compound; case; functional; remark; IR intensity per cell with the field normal to the surface [km/mol]
alpha-cristobalite SiO2 (101) surface carrying 4.9 × 10¹⁴ single silanols/cm²; band of the antisymmetric Ga-C stretch of CH3 bonded to Ga (2 modes per cell) at the reacting site after the step Hf-O-H* + GaMe3 → Hf-O-GaMe2* + CH4 (earlier: HfCl4 binds at O-H and loses Cl as HCl, then H2O replaces the grafted group's Cl with OH, releasing HCl (three times)), 1.6 nm² cell; rev-vdW-DF2; "not checked against measurements; the product may have lower forms; less sure, as it couples to atoms that were held"; 16